Computed values

(501)-oriented CuMg3AlTe5 surface in C222 | r2SCAN+rVV10 | γ_surf: 0.49 J/m²
ordered In0.25Ga0.75N in I-42m | r2SCAN | ε_∞ (r2SCAN): 6.14
lithium zirconium nitride (Li2ZrN2) in P-3m1 | HSE06 | calculated minimum vertical gap between the valence and conduction bands: 3.55 eV | calculated band gap including spin-orbit coupling: 2.76 eV
Mg7Co2O9 in Fm-3m | r2SCAN+U | bulk modulus: 172 GPa